La2Pu3 (I4/mmm) / r2SCAN+rVV10 / largest local moment 5.09 μB / μ_0M_s 0.47 T / absolute value of the spin polarization at E_F 18 % / energy of the lowest non-ferromagnetic order relative to the ferromagnetic state -95 meV per magnetic atom
SrYO2 (P21/m) / r2SCAN meta-GGA (remark: the magnetic order is undecided) / largest local moment 0.06 μB / μ_0M_s 0.01 T / absolute value of the spin polarization at E_F 13 %
CoSnF4 (P2/c) / r2SCAN+U+rVV10 / largest local moment 2.64 μB / μ_0M_s 0.00 T / energy of the lowest non-ferromagnetic order relative to the ferromagnetic state -7 meV per magnetic atom
NbV2O6 (C2/m) / r2SCAN+U / largest local moment 1.48 μB / μ_0M_s 0.00 T / energy of the lowest non-ferromagnetic order relative to the ferromagnetic state -2 meV per magnetic atom
Co2B2O3Se3 (P1) / r2SCAN+rVV10 (remark: the magnetic order is undecided) / largest local moment 1.89 μB / μ_0M_s 0.01 T / absolute value of the spin polarization at E_F 11 %
CaCu3Co2Ge2O12 (Pn-3) / r2SCAN meta-GGA / largest local moment 0.53 μB / μ_0M_s 0.06 T / absolute value of the spin polarization at E_F 70 % / energy of the lowest non-ferromagnetic order relative to the ferromagnetic state 123.7 meV per magnetic atom
Cu2CoSbO5 (Cmmm) / r2SCAN+U+rVV10 / largest local moment 1.60 μB / μ_0M_s 0.00 T / absolute value of the spin polarization at E_F 0.00 % / energy of the lowest non-ferromagnetic order relative to the ferromagnetic state -21 meV per magnetic atom
Cu3(BO3)2 (C2/m) / r2SCAN+U / largest local moment 0.73 μB / μ_0M_s 0.00 T / energy of the lowest non-ferromagnetic order relative to the ferromagnetic state -15 meV per magnetic atom
MnBe2Sb (P3m1) / r2SCAN+rVV10 / largest local moment 3.42 μB / μ_0M_s 0.00 T / absolute value of the spin polarization at E_F 0.00 % / energy of the lowest non-ferromagnetic order relative to the ferromagnetic state -39 meV per magnetic atom
CoAl2S4 (P21/m) / r2SCAN+rVV10 / largest local moment 2.20 μB / μ_0M_s 0.00 T / energy of the lowest non-ferromagnetic order relative to the ferromagnetic state -119.1 meV per magnetic atom
BaLa5Ga3 (P4bm) / r2SCAN meta-GGA (remark: the magnetic order is undecided) / largest local moment 0.22 μB / μ_0M_s 0.02 T / absolute value of the spin polarization at E_F 4 %
Sr3Y2Si3 (P4/mbm) / r2SCAN meta-GGA (remark: the magnetic order is undecided) / largest local moment 0.10 μB / μ_0M_s 0.05 T / absolute value of the spin polarization at E_F 19 %